Compound, System, Theory, Remark, "Base-10 logarithm of the reaction probability per incident gas molecule at 300 °C, if not blocked by the layer"
the reaction N2H4* → NH2NH* + H* on Ru(0001) precovered with 2.9 tmm per nm², "1.02 nm² cell, tmm: trimethylenemethane", harmonic transition-state theory on RPBE//rev-vdW-DF2, any barrier to entering the layer is left out, -16.6
the reaction RhCl(PF3)2* → Rh(PF3)2* + Cl* on Rh(111) precovered with 6.4 CH3 per nm², 1.57 nm² cell, harmonic transition-state theory on RPBE//rev-vdW-DF2, "the saddle has no imaginary mode on a rigid slab; any barrier to entering the layer is left out; may be too fast, as any rise to the separated fragments isn't counted", -3.9